* ScNi9Ge2 (P4/mmm), Si substituting for Ge, 1 in 8: optPBE-vdW density of states within about 0.4 eV of the Fermi level 0.775 states/eV per atom
* ScTe (P6_3/mmc, no. 194), S substituting for Te (site 2 of 2), dopant: S, 25%: r2SCAN+rVV10 (remark: doubtful: the average over energy may be far from the value at the Fermi level itself, and can even change the other way) density of states within about 0.4 eV of the Fermi level 0.667 states/eV per atom
* Hf5MoN6 (P-6m2, no. 187), neutral Hf-on-Mo antisite defect, supercell of 48 atoms: DFT (PBEsol) density of states within about 0.4 eV of the Fermi level 0.333 states/eV per atom
* Ba5Bi2O2 (P4/mmm, no. 123), Sn substituting for Bi (12-fold site), 1-in-8 replacement: TM (remark: doubtful) net spin moment of the cell 0.012 μB, largest spin moment on one atom 0.000 μB